DFT results

We ran r2SCAN on BaPdP (P63/mmc) and found that its V/N is 24.4 Å³ per atom.